{"formula": "Zr4GeSi", "sg": "P4/mcc", "case": "neutral interstitial H, supercell size: 24 atoms, reference: pure elements", "xc": "DFT-PBEsol", "formation energy E_f [eV]": -1.08}
{"formula": "Pt3TeS2Se3", "sg": "P3m1", "case": "neutral Pt vacancy (next to 3 Se and 3 Te), 36-atom cell, from the pure elements", "xc": "rVV10", "formation energy E_f [eV]": 2.18}
{"formula": "ZrPd2", "sg": "I4/mmm", "case": "neutral antisite Pd on the Zr sublattice, 27-atom cell, Pd-rich growth conditions", "xc": "DFT-PBEsol", "formation energy E_f [eV]": -0.89}
{"formula": "YbCdGe", "sg": "P31m", "case": "neutral antisite Yb on the Cd sublattice, supercell size: 27 atoms, reference: pure elements", "xc": "DFT-HSE06", "remark": "doubtful: it includes the strain energy of another functional's geometry", "formation energy E_f [eV]": 0.41}
{"formula": "CsRb2BiF6", "sg": "R3", "case": "neutral vacancy on the F sublattice (site 1 of 2), supercell size: 40 atoms, reference: pure elements", "xc": "DFT (LDA)", "remark": "doubtful: it includes the strain energy of another functional's geometry", "formation energy E_f [eV]": 5.16}
{"formula": "MgCd2Zn3S6", "sg": "P3m1", "case": "neutral antisite Mg on the Zn sublattice (site 2 of 3), supercell size: 48 atoms, reference: pure elements", "xc": "DFT-HSE06", "remark": "doubtful: it includes the strain energy of another functional's geometry", "formation energy E_f [eV]": -1.20}
{"formula": "RbH", "sg": "Pm-3m", "case": "neutral Rb vacancy, 32-atom cell, Rb-rich", "xc": "DFT-PBEsol", "formation energy E_f [eV]": 1.88}
{"formula": "Ta3Nb5P8", "sg": "Amm2", "case": "neutral vacancy on the P sublattice (site 3 of 6), supercell size: 32 atoms, reference: pure elements", "xc": "r²SCAN+D3(BJ)-ATM", "formation energy E_f [eV]": 4.46}
{"formula": "Hf5ZrC2N4", "sg": "P-3m1", "case": "neutral vacancy on the Hf sublattice (site 1 of 3), supercell size: 36 atoms, reference: pure elements", "xc": "r²SCAN-L", "remark": "doubtful: it includes the strain energy of another functional's geometry", "formation energy E_f [eV]": 1.89}
{"formula": "TiPt4Se8Te2", "sg": "P3m1", "case": "neutral vacancy on the Te sublattice (site 1 of 2), supercell size: 45 atoms, reference: pure elements", "xc": "DFT-r2SCAN", "remark": "doubtful: it includes the strain energy of another functional's geometry", "formation energy E_f [eV]": 1.25}
{"formula": "LaRu", "sg": "P63/mmc", "case": "neutral O interstitial, 32-atom cell, from the pure elements", "xc": "DFT-PBEsol", "remark": "doubtful", "formation energy E_f [eV]": -3.63}
{"formula": "Ba5Al5Si", "sg": "P-6m2", "case": "neutral vacancy on the Al sublattice (3-fold site), supercell size: 44 atoms, reference: pure elements", "xc": "r²SCAN+D4+SOC", "formation energy E_f [eV]": 1.22}